Crystal	Space group	Case	Functional	Remark	Result
Cs2LiInCl6	P-3m1, no. 164	[1-100] axis strained uniaxially by -0.75%	DD-r2SCANH+SOC	-	calculated direct band gap 7.156 eV
SrMg6Al2	P4/mmm	-	vdW-DF-cx	-	average volume per atom 24.5 Å³ per atom
cesium metaniobate	P4mm, no. 99	-	AM05	-	lowest optical-branch frequency at the BZ center (negative for an imaginary mode) 82.20 1/cm
TaRh2B4	Immm, no. 71	[001] axis strained uniaxially by -1.5%	DFT-r2SCAN	-	average volume per atom 9.4 Å³ per atom
Al2Se5	I4/m, no. 87	-	AM05	-	heat of formation -0.54 eV per atom
ZrVSn	P4/nmm	-	PET-MAD-S 1.6 (machine-learned potential)	-	Hill-averaged shear modulus GH 39.61 GPa; aggregate Young's modulus Y (VRH) 107.1 GPa; elastic constant C11 131.0 GPa; elastic constant C12 117.5 GPa; elastic constant C13 100.5 GPa; elastic constant C33 196.7 GPa
HfMg5	Cmmm, no. 65	-	LAK	-	density of states within about 0.2 eV of the Fermi energy 0.579 states/eV per atom
Ti3Si3Mo2Ru4	I4/mmm, no. 139	-	DFT-r2SCAN	-	heat of formation -0.69 eV per atom
LaAgZn2	R-3m, no. 166	-	r2SCAN+SOC	-	heat of formation -0.26 eV per atom
B2 TiCo	Pm-3m, no. 221	(110)-plane biaxial strain: +1%	DFT (LDA)	-	density of states within about 0.2 eV of the Fermi energy 1.338 states/eV per atom; average Fermi velocity 3.206 10⁵ m/s; maximum local spin moment 0.000 Bohr magnetons
LiYRhSb	F-43m, no. 216	-	PET-OMAD-S (machine-learned potential)	-	average volume per atom 17.7 Å³ per atom
A15 Cr3Pt	Pm-3n	at 6 GPa	DFT-HSE06	doubtful: the run may have ended in a false, metastable or unconverged electronic or spin state	lowest optical-branch frequency at the BZ center (negative for an imaginary mode) -364.6 1/cm
Cd2YBiO6	R3	-	DFT-PBEsol	doubtful	average high-frequency dielectric constant 5.454; directionally averaged long-wavelength refractive index 2.335
BaAu	R-3m, no. 166	at the lattice parameters of BaIr	PET-OMat-S (machine-learned potential)	without LO-TO splitting	highest optical phonon frequency at Γ 138 1/cm
MnPt5	Cmmm, no. 65	-	MS-B86bl	-	calculated band-gap energy 0.00 eV
Ru2Pd4NiPtGe4	I-42m, no. 121	-	SevenNet-l3i5 (machine-learned potential)	doubtful: the cell and its end members may not have kept one structure	ΔE_mix vs. P-4m2 RuPd2NiGe2 and P-4m2 RuPd2PtGe2 9.084 meV per atom
TiGeO4	I-4m2, no. 119	(001)-plane biaxial strain: +1.2%	DFT-PBEsol	doubtful	effective mass of electrons 1.02 m_e
BaMgPt2In	F222, no. 22	-	DFT-HSE06	-	average volume per atom 23.5 Å³ per atom
Ru2CoAl3	P4/mmm, no. 123	-	MS-PBEl	-	density of states within about 0.2 eV of the Fermi energy 0.608 states/eV per atom
ZrTiSi	I4/mmm, no. 139	-	OFR2	-	density of states within about 0.2 eV of the Fermi energy 0.939 states/eV per atom
ZrFeRhGa	F-43m, no. 216	-	DFT (LDA)	-	density of states within about 0.2 eV of the Fermi energy 0.159 states/eV per atom; average Fermi velocity 3.004 10⁵ m/s
iron monosulfide	P4/nmm, no. 129	-	r2SCAN-L	-	density of states within about 0.2 eV of the Fermi energy 0.487 states/eV per atom; average Fermi velocity 3.252 10⁵ m/s
VMoSi3Ge	Cm, no. 8	(100)-plane biaxial strain: +3%	DFT-r2SCAN	without LO-TO splitting	highest optical phonon frequency at Γ 401 1/cm
TiTaW2Si2	Fmm2, no. 42	-	DFT-r2SCAN	-	ρ(300 K) 48.2 μΩ-cm